Simulation summary

HfI4 adsorbed on H-terminated Si(100)-(2×1), one H per surface dimer atom (1.18 nm² periodic slab model) was studied in r2SCAN+rVV10, where its shortest Hf–H distance between the molecule and the surface (Hf in the molecule, H in the surface) equals 3.08 Å. HfCl4 adsorbed on H-terminated Si<sub>0.5</sub>Ge<sub>0.5</sub>(100)-(2×1) (one H per dimer atom) (1.22 nm² periodic slab model) was studied in r2SCAN+rVV10 (remark: one random arrangement of the alloy), where its shortest Hf–H distance between the molecule and the surface (Hf in the molecule, H in the surface) equals 2.31 Å. Within r2SCAN+rVV10, HfCl4 adsorbed on a full inhibitor layer of (dimethylamino)trimethylsilane (bound by SiMe3(NMe2) + H* → SiC3H9* + C2H7N; 0.7 per nm²) on methylated a-SiO<sub>2</sub> (SiOCH model) with 2.8 Si-CH<sub>3</sub> and 1.4 OH per nm² (1.45 nm² periodic slab model) (remark: one patch of a glass that a learned potential made; the slab may have a lower form) is found to have a shortest Hf–H distance between the molecule and the surface (Hf in the molecule, H in the surface) of 3.14 Å, a Δz of the precursor's Hf from the undisturbed layer's top heavy atom, positive above it of -0.6 Å and a net molecular charge in the adsorbed state (Bader partitioning) of 0.01 e.